Computed values

Y2LaCs3Se6 (C2/m) by r2SCAN+rVV10 → V/N 33.2 Å³ per atom